DFT-HSE06 gives a neutral In vacancy (10-fold site) in Sr2In3 (space group Fdd2) (30-atom cell) a density of states within about 0.4 eV of the Fermi energy of 0.442 states/eV per atom. DFT-PBEsol gives rhodium on the platinum site (Rh_Pt) (next to 12 Pt) in Pt7Cu (space group Fm-3m) (1 out of 28) a density of states within about 0.4 eV of the Fermi energy of 1.171 states/eV per atom. DFT-r2SCAN gives a neutral manganese vacancy (V_Mn) in MnPd3 (space group P6_3/mmc) (24 atoms per supercell) a density of states within about 0.4 eV of the Fermi energy of 0.775 states/eV per atom, a DOS spin polarization near EF of -26.28 %, a cell spin magnetic moment of 26.53 Bohr magnetons and a largest local spin magnetic moment μ_spin of 4.295 Bohr magnetons. DFT-r2SCAN predicts that Mn3Ge (space group R-3m) has a density of states within about 0.4 eV of the Fermi energy of 0.748 states/eV per atom, a DOS spin polarization near EF of -32.99 %, a GH of 79.73 GPa, a modulus of elasticity (Hill average) of 195.6 GPa, a C11 of 241.6 GPa and a C12 of 66.74 GPa. DFT-r2SCAN predicts that cadmium on the iron site (Cd_Fe) in Ruddlesden-Popper Sr3Fe2O6 (1 out of 8) (remark: not the ground state) has a density of states within about 0.4 eV of the Fermi energy of 0.106 states/eV per atom, a cell spin magnetic moment of 33.62 Bohr magnetons and a largest local spin magnetic moment μ_spin of 3.782 Bohr magnetons. optB86b-vdW predicts that platinum on the aluminum site (Pt_Al) (site 2 of 2) in D022 tantalum trialuminide (space group I4/mmm) (1 out of 27) has a density of states within about 0.4 eV of the Fermi energy of 0.279 states/eV per atom. r²SCAN+SOC predicts that a neutral palladium vacancy (V_Pd) (12-fold site) in ScPd5Si (space group P4/mmm) (28 atoms per supercell) has a density of states within about 0.4 eV of the Fermi energy of 0.204 states/eV per atom. DFT-r2SCAN predicts that a neutral iridium vacancy (V_Ir) in IrCoNi2Al4 (space group R-3m) (32 atoms per supercell) has a density of states within about 0.4 eV of the Fermi energy of 0.309 states/eV per atom, a DOS spin polarization near EF of -0.11 %, a cell spin magnetic moment of 6.549 Bohr magnetons and a largest local spin magnetic moment μ_spin of 1.285 Bohr magnetons. PBEsol+U predicts that Np4SO3 (space group Pm-3m) (remark: doubtful) has a density of states within about 0.4 eV of the Fermi energy of 0.527 states/eV per atom and a DOS spin polarization near EF of 30.55 %. DFT-HSE06 gives a neutral Hf vacancy (site 2 of 2) in Hf3ZrNb2N6 (space group P-6m2) (48-atom cell) a density of states within about 0.4 eV of the Fermi energy of 0.275 states/eV per atom. DFT-r2SCAN gives a neutral cobalt vacancy (V_Co) (next to 2 Al, 6 Co and 4 Ti) in Ti2Co3Al3 (space group P4mm) (32 atoms per supercell) a density of states within about 0.4 eV of the Fermi energy of 0.610 states/eV per atom. DFT-r2SCAN predicts that a neutral tantalum vacancy (V_Ta) (site 1 of 2) in Ta2MoAlN2 (space group P4/nmm) (48 atoms per supercell) has a density of states within about 0.4 eV of the Fermi energy of 0.302 states/eV per atom.